Calculated properties

We ran DFT-r2SCAN on the NiGeSb (100) surface in Pbca, No. 61 (ISPIN = 1) and found that its specific surface energy is 0.97 J/m^2.
When the ordered CdSe0.5S0.5 (010) surface in Pna21, No. 33 is calculated with DFT-r2SCAN, the specific surface energy is 0.37 J/m^2.
When the BaSe2S (101) surface in P21, No. 4 is calculated with DFT-r2SCAN, the specific surface energy is 0.37 J/m^2.
We ran DFT-r2SCAN on the Ni6VGe (112) surface in P4/mmm, No. 123 (ISPIN = 1) and found that its specific surface energy is 1.99 J/m^2.
We ran DFT-r2SCAN on the (10-1) surface of Th4As3S in P2/c and found that its specific surface energy is 0.87 J/m^2.
We ran DFT-r2SCAN on the Cr2W (102) surface in I4/mmm, No. 139 (ISPIN = 1) and found that its specific surface energy is 3.66 J/m^2.
When the ordered CuGa0.5Al0.5Te2 (101) surface in I-4, No. 82 is calculated with r²SCAN+rVV10, the specific surface energy is 0.55 J/m^2.
When the Hf6CN2 (10-10) surface in P-31m, No. 162 is calculated with DFT-r2SCAN, the specific surface energy is 2.26 J/m^2.
When the YbSi3 (301) surface in I4/mmm, No. 139 is calculated with DFT-r2SCAN, the specific surface energy is 1.07 J/m^2.
When the ordered CdSn0.5Si0.5As2 (110) surface in I-4, No. 82 is calculated with r²SCAN+rVV10, the specific surface energy is 0.73 J/m^2.
When the AlInCdS4 (101) surface in I-4, No. 82 is calculated with r²SCAN+rVV10 (remark: may be polar), the specific surface energy is 0.65 J/m^2.
We ran r²SCAN+rVV10 on the OsNiSb4 (20-1) surface in C2/m, No. 12 (ISPIN = 1) and found that its specific surface energy is 1.27 J/m^2.
We ran DFT-r2SCAN on the AgCu4 (001) surface in P4/nmm, No. 129 and found that its specific surface energy is 0.96 J/m^2.
When the Ti4O5 (001) surface in I4/m, No. 87 is calculated with DFT-r2SCAN, the specific surface energy is 1.10 J/m^2.
When the (201) surface of DyRhO3 in Pnma is calculated with DFT-r2SCAN, the specific surface energy is 1.91 J/m^2.
We ran DFT-r2SCAN on the La5Ge6 (101) surface in Cmmm, No. 65 and found that its specific surface energy is 0.78 J/m^2.
We ran DFT-r2SCAN on the MnIn8P7F48 (001) surface in P1, No. 1 and found that its specific surface energy is 0.11 J/m^2.
We ran r²SCAN+rVV10 on the SnCsTeSe2 (1-11) surface in P-1, No. 2 and found that its specific surface energy is 0.25 J/m^2.
We ran DFT-r2SCAN on the (001) surface of CuGa7Si8O28 in P1 (remark: may be polar) and found that its specific surface energy is 1.30 J/m^2.
When the Pd2BiO4 (100) surface in P-1, No. 2 is calculated with DFT-r2SCAN, the specific surface energy is 0.88 J/m^2.
We ran DFT-r2SCAN on the ZnAgZr (21-30) surface in P63/mmc, No. 194 and found that its specific surface energy is 1.72 J/m^2.
We ran DFT-r2SCAN on the ZnPt3Hf2 (112) surface in P4mm, No. 99 and found that its specific surface energy is 1.86 J/m^2.
When the BiAu2Ca2 (211) surface in P4/mbm, No. 127 is calculated with r²SCAN+rVV10, the specific surface energy is 0.80 J/m^2.
We ran DFT-r2SCAN on the Sn2MnZnO6 (0001) surface in R3, No. 146 and found that its specific surface energy is 0.63 J/m^2.
When the PtBa2Te (321) surface in Fm-3m, No. 225 is calculated with DFT-r2SCAN, the specific surface energy is 0.40 J/m^2.
We ran DFT-r2SCAN on the Ga3Lu5 (10-10) surface in P63/mcm, No. 193 and found that its specific surface energy is 1.33 J/m^2.
We ran DFT-r2SCAN on the β′-RuNb (211) surface and found that its specific surface energy is 2.25 J/m^2.
When the NbLiO3 (010) surface in Pnma, No. 62 is calculated with DFT-r2SCAN, the specific surface energy is 0.71 J/m^2.
When the BiScCa (001) surface in P4/nmm, No. 129 is calculated with r²SCAN+rVV10, the specific surface energy is 0.54 J/m^2.
When the NiMo3 (210) surface in Pm-3n, No. 223 (ISPIN = 1) is calculated with DFT-r2SCAN, the specific surface energy is 2.98 J/m^2.
When the AgTlTe (112) surface in Pnma, No. 62 is calculated with r²SCAN+rVV10, the specific surface energy is 0.44 J/m^2.
We ran DFT-r2SCAN on the InCu2O4 (101) surface in I41/a, No. 88 and found that its specific surface energy is 1.38 J/m^2.